Calculated properties

At the AM05 level, a Ge dopant on a Ga site (Ge_Ga) (site 2 of 2) in orthorhombic AlGa₃As₄ (space group Pmm2) (1/12 substitution) shows a computed widest gap near the Fermi level of 0.575 eV and a computed gap between filled and empty levels of 0.000 eV. In experiments on Ga0.75Al0.25As (alloy, F-43m), the band gap is 1.81 eV (film, 300 K, direct, reflectivity).

At the HISS+SOC level, trigonal SnPb₂SeTe₂ (space group P3m1) shows a computed smallest direct gap of 0.217 eV.

According to GGA-PBEsol, a Zn dopant on an Al site (Zn_Al) in tetragonal Al₂GaIn₂As₅ (space group I4̄m2) (1/6 substitution) (remark: doubtful: it relaxed to a cell whose proportions differ from the given one's by over 8%) has a substitution energy of 1.07 eV.

According to GGA-PBEsol, the rock-salt AmP(001) surface (t_film = 16.8 Å) has a spin polarisation near the Fermi level of 99.34 % and a largest spin moment on one atom of 5.839 μB.

At the LDA level, the (010) surface of KNO2 (space group P21/c) (9.5 Å film) shows an electron affinity of 3.03 eV.

According to HSE06, Ge substituting for Si in Zr5Si3N (space group P63/mcm) (1 in 12) has a substitution energy of 0.00 eV.

At the HSE06 level, Cs2TeO4 (space group I4/mmm) shows a computed band gap of 2.62 eV.

According to optPBE-vdW, orthorhombic Pd₂Ni₃Fe₃ (space group Cmmm) has a net magnetic moment of 1.36 μB per atom.

According to SevenNet-0 (machine-learned potential), Br substituting for S in Cd3STe2 (space group Imm2) (1 in 5) has a substitution energy of -0.42 eV.

At the HSE06 level, the (0001) surface of YF3 (space group P-3c1) (6.9 Å film) shows a mean distance to the nearest neighbour of 2.277 Å, a distance between the film's outermost nuclei of 5.771 Å and a shortest distance between two atoms of 2.229 Å.

At the HSE06 level, a Co dopant on a Pt site (Co_Pt) (site 1 of 3) in orthorhombic GaZn₃Pt₄Sr₂ (space group C222) (1/12 substitution) shows a substitution energy of 2.80 eV.

According to optB88-vdW, cubic Ir₇Mo (space group Fm3̄m) has a density of states within about 0.4 eV of the Fermi level of 0.815 states/eV per atom.